Calculated properties

- LaSiGeTaO8 (I-4m2): DFT (PBE) (remark: doubtful: it includes the strain energy of another functional's geometry) energy of formation -2.5 eV/atom
- β-AgLi (Pm3̄m): r2SCAN+D3(BJ) (remark: doubtful: it includes the strain energy of another functional's geometry) energy of formation -0.2 eV/atom
- rock-salt TiN: revPBE (remark: doubtful: it includes the strain energy of another functional's geometry) energy of formation -1.5 eV/atom; vs measured: formation enthalpy -336 kJ/mol (NaCl type, 298 K)
- 3C-GaP: MACE-MPA-0 (machine-learned potential) energy of formation -0.4 eV/atom; vs measured: formation enthalpy -102.5 kJ/mol (cubic, 298 K)
- AlInCu₂O₄ (C2/m): SevenNet-l3i5+D3(BJ) (machine-learned potential) energy of formation -1.6 eV/atom
- GeSb₂Te₄ (R3m), two-dimensional structure, 1 layer: PET-OMAD-S (machine-learned potential) (remark: doubtful: it includes the strain energy of another functional's geometry) energy of formation -0.1 eV/atom
- NbZrCN (R3m): MACE-MPA-0 (machine-learned potential) energy of formation -1.1 eV/atom
- gamma-GaSe (R3m), two-dimensional structure, 1 layer: r2SCAN+D3(BJ) (remark: doubtful: it includes the strain energy of another functional's geometry) energy of formation -0.6 eV/atom
- alpha-quartz SiO₂ (P3₁21): MACE-MPA-0 (machine-learned potential) energy of formation -3.0 eV/atom; vs measured: formation enthalpy -217 kcal/mol, or -3.137 eV/atom (α-quartz, 298 K)
- MgCaO₄ (P2₁/c): DFT-LDA (remark: doubtful: it includes the strain energy of another functional's geometry) energy of formation -2.1 eV/atom
- CdI2-type FeBr₂ (P3̄m1): DFT-LDA (remark: doubtful: it includes the strain energy of another functional's geometry) energy of formation -0.6 eV/atom; vs measured: formation enthalpy -249.8 kJ/mol (298 K)
- Sn2SSe3 (P2/m): LAK (remark: doubtful: it includes the strain energy of another functional's geometry) energy of formation -0.4 eV/atom
- SnGe₂Si₅C₄ (Pm): PET-MAD-S 1.6 (machine-learned potential) energy of formation 0.6 eV/atom
- Al₂Ga₈AsP₃Sb₆ (P1): DFT (PBE) energy of formation -0.2 eV/atom
- Al₂Ti₂CN (Imm2): DFT (PBE) (remark: doubtful: it includes the strain energy of another functional's geometry) energy of formation -0.5 eV/atom
- HfTi3O8 (Pm): DFT (PBEsol) energy of formation -3.1 eV/atom